crystal & space group & functional & static k value \\
\hline
triclinic TiF$_4$ & P$\bar{1}$ & r²SCAN and r²SCAN+rVV10 & 5.9 \\